Computed values

We ran hybrid DFT (HSE06) on Nb7Ni (R-3m) (-0.5% axial strain in the [11-20] direction) and found that its DOS near E_F (about ±0.4 eV) is 0.739 states/eV per atom, its total energy per atom referenced to zero strain is 0.232 meV per atom and its longitudinal stress in uniaxial tension (+) or compression (−) is -0.745 GPa. When MoPt3Se8 (C2/m) is calculated with r2SCAN+rVV10, the DOS near E_F (about ±0.4 eV) is 0.345 states/eV per atom.